We ran DFT (LDA) on monoclinic CdZnPBr [Cm] (remark: doubtful: it includes the strain energy of another functional's geometry) and found that its formation energy is -0.32 eV/atom.